LaNiAl intermetallic [#129]
functional: optB88-vdW
mean atomic volume: 19.9 Å^3/atom

CsPbBr₃ (cesium lead bromide) [#167], -1.5% biaxial strain parallel to (0001)
functional: GW (G₀W₀@r2SCAN)
calculated bandgap energy: 3.31 eV